crystal  theory  tuned short-range Fock exchange fraction α [%]  WF spread Ω for the orbital used to tune the hybrid [Å²]
4H-zinc(II) sulfide  an optimally tuned hybrid (PBE-based)  32.5  2.02